Simulation summary

InSbO3 [R-3, No. 148] by MS0 (remark: doubtful) → mean electron mass 2.35 electron masses
InGaAl3Sb5 [R3m, No. 160] by HISS → mean electron mass 0.10 electron masses
Ta3VSe10 [Pm, No. 6] by r2SCAN+D3(BJ) → mean electron mass 1.16 electron masses
LaSeO3F [P-1, No. 2] by HSEsol → mean electron mass 2.58 electron masses
LiAgAl2Se4 [I-4] by DFT (PBEsol) → mean electron mass 0.18 electron masses
ZrS2 (zirconium disulfide) [R-3m, No. 166] by DFT (LDA) → mean electron mass 0.38 electron masses
Al4TeSeS2 [Cm, No. 8] by rev-vdW-DF2 → mean electron mass 0.43 electron masses
Mg3Zn2Cd4Se9 [Cm, No. 8] by DFT (r2SCAN) → mean electron mass 0.14 electron masses
LaYCu2Hf4N8 [Amm2, No. 38] by DFT (r2SCAN) → mean electron mass 0.60 electron masses
ZrTiNi2Ge2 [R3m] by DFT (r2SCAN) → mean electron mass 0.83 electron masses
MgCdZn4S6 [Cm, No. 8] by PBEsol+D3 → mean electron mass 0.18 electron masses
LiRhSe2 [P-3m1] by DFT (LDA) (remark: doubtful) → mean electron mass 0.25 electron masses
MgS2C2O6F6 [R-3, No. 148], isolated sheet, 2 layers by r2SCAN+D3(BJ) → mean electron mass 0.74 electron masses
RbScTe2 [P63/mmc] by hybrid DFT (HSE06) → mean electron mass 0.58 electron masses
Ge2ZnO2Br2 [P-1, No. 2] by rev-vdW-DF2 → mean electron mass 0.44 electron masses
Ag4In4Se5S3 [P1] by WC → mean electron mass 0.05 electron masses
AlIn4GaP4As2 [Cm, No. 8] by DFT (PBEsol) → mean electron mass 0.05 electron masses
BiAsS3 [Pnma, No. 62] by HISS → mean electron mass 0.26 electron masses
SrMg5S6 [C2/m, No. 12] by hybrid DFT (HSE06) → mean electron mass 0.44 electron masses
CaCu2SiSe3Te [Cm, No. 8] by DFT (r2SCAN) → mean electron mass 0.21 electron masses
In5Ga3Te4Se4 [Cm] by HSE12s → mean electron mass 0.23 electron masses
Ga2GeS [I-42d, No. 122] by DFT (r2SCAN) → mean electron mass 0.08 electron masses
Ga5P4Sb [I-4] by DFT (r2SCAN) (remark: doubtful) → mean electron mass 0.30 electron masses
Rb2CdZn2O4 [C2/m, No. 12] by DFT (PBEsol) → mean electron mass 0.31 electron masses
Ba3GeO [I4/mcm, No. 140] by DFT (r2SCAN) (remark: doubtful: the gap is so narrow that the bands may be inverted) → mean electron mass 0.13 electron masses
Li8O2BrCl3 [Amm2, No. 38] by LAK → mean electron mass 0.58 electron masses
Li2TeI6 [R-3, No. 148] by HSE12s (remark: doubtful) → mean electron mass 2.42 electron masses
Ba4H4Se4I3Br [Cm, No. 8] by DFT (PBEsol) (remark: doubtful) → mean electron mass 0.70 electron masses
Ca4SnO5 [I4] by DFT (PBEsol) → mean electron mass 0.65 electron masses
MgGa2Se3Te [C2, No. 5] by DFT (LDA) → mean electron mass 0.16 electron masses
SrZnO2 (strontium zinc oxide) [R-3m, No. 166] by vdW-DF-cx → mean electron mass 0.50 electron masses
YAgZrS4 [Imma, No. 74] by DFT (r2SCAN) → mean electron mass 0.37 electron masses